Simulation summary

WNb2S6 [P-6m2], under 2 GPa by r2SCAN+D3(BJ) => calculated electronic band gap 0.0 eV
beta-acetonitrile (methyl cyanide), under 4 GPa by r2SCAN+D3(BJ) => calculated electronic band gap 6.1 eV